HSE06 run on Si, pair made of a N interstitial defect and a substitutional C impurity (N_i–C_Si), charge 0, spin 1/2, about C1 symmetry, nucleus: Si with 4 Si at 2.35 to 2.37 Å, 5.09 Å from the atom with the most spin finished: atomic spin population (Voronoi partitioning) = 0.019 electrons, spin-up minus spin-down s occupation in the atom's PAW sphere = 0.004 electrons, p-orbital spin population in the atom's PAW sphere = 0.006 electrons
HSE06 run on beta-Si3N4, Au interstitial defect (Au_i), charge 0, spin 1/2, about C3h symmetry, nucleus: Si with 4 N at 1.73 Å, 6.06 Å from the atom with the most spin, mean of 6 alike finished: atomic spin population (Voronoi partitioning) = 0.000 electrons
DD-PBE0 on HSE06 geometries run on sinoite (Si2N2O), O monovacancy (V_O), charge +1, spin 1/2, about Cs symmetry, nucleus: Si with 1 O at 1.62 Å and 3 N at 1.71 to 1.75 Å, 3.0 Å from the atom with the most spin, mean of 2 alike (remark: this charge is never the stable one) finished: atomic spin population (Voronoi partitioning) = 0.004 electrons
DD-PBE0 on HSE06 geometries run on monoclinic HfO2 in P21/c, Mo on Hf's site, charge 0, spin 1, about C1 symmetry, nucleus: Hf with 7 O at 2.04 to 2.24 Å, 3.41 Å from the atom with the most spin finished: atomic spin population (Voronoi partitioning) = 0.002 electrons
r2SCAN on HSE06 geometries run on 4H-SiC in P6_3mc, pair made of an O interstitial defect and B on the Si site (O_i–B_Si), 4H polytype, charge 0, spin 1/2, on the hexagonal site of Si, about C1 symmetry, nucleus: C with 1 O at 1.44 Å and 3 Si at 1.86 to 1.88 Å, 3.62 Å from the atom with the most spin finished: atomic spin population (Voronoi partitioning) = 0.025 electrons
PBEsol on HSE06 geometries run on alpha-quartz SiO2 in P3_221, pair made of N on the O site and Mg on the Si site (N_O–Mg_Si), charge 0, spin 1/2, about C1 symmetry, nucleus: Si with 4 O at 1.60 to 1.71 Å, 2.87 Å from the atom with the most spin finished: atomic spin population (Voronoi partitioning) = 0.009 electrons